Calculated properties

With SevenNet-l3i5 (machine-learned potential), we obtain for GaBi2AlO6 in R3 (remark: doubtful: the cell and its end members may not have kept one structure) a formation energy referenced to the R3 phases of Bi3AlO6 and Ga3AlO6 of -50.20 meV atom⁻¹.